DFT results

- amorphous SiO2 with one OH group to six Si (modelled as Si36O75H6), reaction Si-OH + H2S → Si-SH + H2O of one molecule with one Si-OH bond, at one 1.61 Å bond picked as typical, with the attacked Si bonded to 4 O, and the leaving O to 1 H and 1 Si at an angle of 120° to the bond: r2SCAN on r2SCAN+rVV10 geometries (remark: not checked against measurements; the glass is a bond-switching model) energy of the molecule beside the bond before it reacts (relative to the free gas and the empty glass) -0.18 eV
- atomic I on Si-terminated NbSi₂(10-12) with 5.2 I per nm² preadsorbed, A = 1.53 nm²: rev-vdW-DF2 (remark: this method missed its lab check on clean surfaces) adsorption energy (negative if bound) -2.54 eV, change in adsorption energy from the clean surface (positive if weaker) 0.27 eV